DFT results

[HSE03+SOC] NiSbAs (Pmn21): density of states within about 0.2 eV of the Fermi level = 0.340 states/eV per atom
[r²SCAN] tetragonal YZrCo2 (P4/mmm): density of states within about 0.2 eV of the Fermi level = 0.440 states/eV per atom, spin polarisation near the Fermi level = 46.91 %, largest spin moment on one atom = 1.234 μB
[vdW-DF3-opt2] trigonal Zr2Pd4ZnAl (P-3m1), (10-10) slab, film thickness 11.1 Å: density of states within about 0.2 eV of the Fermi level = 0.584 states/eV per atom
[r²SCAN] tetragonal Co8Si (I4/mmm): density of states within about 0.2 eV of the Fermi level = 0.663 states/eV per atom, spin polarisation near the Fermi level = -58.69 %, largest spin moment on one atom = 1.834 μB
[HSE06] CrAl (Imma), (110) surface, 3.7 Å film: density of states within about 0.2 eV of the Fermi level = 0.525 states/eV per atom
[PBEsol] monoclinic ordered Ta0.5Nb0.5Co (P21/m), (010) slab, film thickness 3.9 Å: density of states within about 0.2 eV of the Fermi level = 1.111 states/eV per atom
[HISS+SOC] hexagonal Sc3Pd2Zn3 (P-62m), (10-10) slab, film thickness 11.9 Å: density of states within about 0.2 eV of the Fermi level = 0.611 states/eV per atom
[r²SCAN] RhPd, film, in (11-20) orientation,, film thickness ~10 Å: density of states within about 0.2 eV of the Fermi level = 1.695 states/eV per atom